DFT results

Calculations on the (100) surface of Nb1 Sn2 (space group I4/mmm) (film thickness 7.3 Å) with PBEsol yield a vacuum work function of 4.3 eV.
Calculations on the (001) surface of Ru5 Sc6 Sn1 (space group Immm) (film thickness 13.5 Å) with r2SCAN yield a vacuum work function of 3.9 eV.
With PBEsol, we obtain for the (001) surface of Al1 Se8 W4 (space group F-43m) (film thickness 10.1 Å) a vacuum work function of 4.6 eV.
With r2SCAN+rVV10, we obtain for the (110) surface of Ga1 Re1 Si1 (space group P4/nmm) (film thickness 9.0 Å) a vacuum work function of 4.5 eV.
With PBEsol, we obtain for the (100) surface of Al5 W2 (space group P4/mbm) (film thickness 18.2 Å) a vacuum work function of 4.6 eV.
Calculations on the (111) surface of Cu1 Sn2 (space group Fm-3m) (film thickness 7.4 Å) with HSE06 (remark: doubtful) yield a vacuum work function of 4.2 eV.
Calculations on the (10-10) surface of Hf3RhCo2Al3 (space group P-62m) (11.9 Å film) with MGGAC yield a vacuum work function of 4.2 eV.
Calculations on the (101) surface of Cu1 Sn4 Ti1 (space group P4/mcc) (film thickness 6.3 Å) with PBEsol yield a vacuum work function of 4.1 eV.
Calculations on a two-dimensional (2D) nanosheet of 1T-CrTe2 (1L nanosheet) with LDA (remark: doubtful) yield a vacuum work function of 5.3 eV.
Calculations on the (110) surface of Fe3 Mn1 Ni1 (space group I4mm) (film thickness 9.8 Å) with PBEsol (remark: doubtful) yield a vacuum work function of 4.9 eV.
Calculations on the (100) surface of Al1 Pt8 (space group I4/mmm) (film thickness 8.3 Å) with HSEsol yield a vacuum work function of 5.3 eV.
With r2SCAN+rVV10, we obtain for the (010) surface of Ni1 Ti1 (space group Pnma) (film thickness 8.1 Å) a vacuum work function of 4.5 eV.